1. Hf5SiN8 (space group I-4): PET-OMat-S (machine-learned potential) lowest optical phonon at the zone centre (negative if imaginary) 15.96 cm⁻¹
2. ordered Sn0.75Si0.25 (space group P6_3mc): GFN1-xTB (tight binding) lowest optical phonon at the zone centre (negative if imaginary) 19.04 cm⁻¹